DFT results

r2SCAN+rVV10 predicts that a Cs2PbTe3(010) slab (#12) has a surface energy of 0.22 J/m2. r2SCAN+rVV10 gives a Ti3CuO(001) slab (#63) a surface energy of 2.45 J/m2. r2SCAN+rVV10 predicts that the (001) surface of Cu16Hg8AuSi7Te24S8 (P1) has a surface energy of 0.51 J/m2. r2SCAN gives a SrGeO3(110) slab (#221) a surface energy of 1.28 J/m2. r2SCAN+rVV10 gives a La2ZnSnBi3(112) slab (#115) a surface energy of 0.75 J/m2. r2SCAN gives a CuMg2IrO6(111) slab (#14) a surface energy of 1.17 J/m2. r2SCAN predicts that a Sr8Pd23NbO32(110) slab (#44) has a surface energy of 1.47 J/m2. r2SCAN gives the (201) surface of YRhO3 (Pnma) a surface energy of 1.87 J/m2. r2SCAN predicts that an ErCu4Be(12-32) slab (#160) has a surface energy of 1.78 J/m2. r2SCAN gives an ordered In0.5Ga0.5O(10-17) slab (#155) a surface energy of 0.60 J/m2. r2SCAN gives a MgNi2Si2(103) slab (#139) (no spin) a surface energy of 1.26 J/m2. r2SCAN predicts that a Cu2BeSnTe4(110) slab (#82) (remark: may be polar) has a surface energy of 0.43 J/m2. PBEsol gives the (110) surface of Mn3InN (Pm-3m) a surface energy of 1.97 J/m2. r2SCAN predicts that a Hf3Zr6N(131) slab (#36) has a surface energy of 2.10 J/m2. r2SCAN gives the (001) surface of CaRh3P2 (C2/m) a surface energy of 1.53 J/m2. PBEsol predicts that a β-Nb2N(10-10) slab (#162) has a surface energy of 3.05 J/m2.